Computed values

HSE06 + spin-orbit coupling run on NASICON-type MgTi₄(PO₄)₆, electrons (remark: The electrons are so heavy that they may hop rather than move in bands, which the calculation assumes) finished: maximum power factor divided by relaxation time at 300 K = 2.6 ×10¹⁰ W/(m K² s), maximum power factor divided by relaxation time at 600 K = 3.4 ×10¹⁰ W/(m K² s), maximum power factor divided by relaxation time at 900 K = 3.5 ×10¹⁰ W/(m K² s)
r2SCAN + spin-orbit coupling run on BaSrMgAsP (space group Cmc2₁, orthorhombic), holes finished: maximum power factor divided by relaxation time at 300 K = 7.2 ×10¹⁰ W/(m K² s), maximum power factor divided by relaxation time at 600 K = 21 ×10¹⁰ W/(m K² s), maximum power factor divided by relaxation time at 900 K = 32 ×10¹⁰ W/(m K² s)
HSE06 + spin-orbit coupling run on calcium bismuth oxide (CaBi₂O₆) (space group P4₂/mnm, tetragonal), holes finished: maximum power factor divided by relaxation time at 300 K = 5.9 ×10¹⁰ W/(m K² s), maximum power factor divided by relaxation time at 600 K = 14 ×10¹⁰ W/(m K² s), maximum power factor divided by relaxation time at 900 K = 19 ×10¹⁰ W/(m K² s)
r2SCAN + spin-orbit coupling run on Ca2HfO4 (space group Pbam), holes finished: maximum power factor divided by relaxation time at 300 K = 12 ×10¹⁰ W/(m K² s), maximum power factor divided by relaxation time at 600 K = 21 ×10¹⁰ W/(m K² s), maximum power factor divided by relaxation time at 900 K = 26 ×10¹⁰ W/(m K² s)